First-principles data

N1 Ti1 V1 in P4/nmm
functional: DFT-r2SCAN
density of states within about 0.4 eV of the Fermi level: 0.466 states/eV per atom

Au6 Ca1 Zn6 in P6/mmm, neutral Zn(Au) (14-fold site), 39-atom supercell
functional: r²SCAN+SOC
density of states within about 0.4 eV of the Fermi level: 0.309 states/eV per atom

Ag1 As2 Au1 Ba2 in P-6m2, neutral V(Ba), 24-atom supercell
functional: DFT-HSE06
density of states within about 0.4 eV of the Fermi level: 0.254 states/eV per atom

Ag2CuSiS4 in I-4, Sb substituting for Cu, 1 in 4
functional: DFT-PBEsol
density of states within about 0.4 eV of the Fermi level: 0.461 states/eV per atom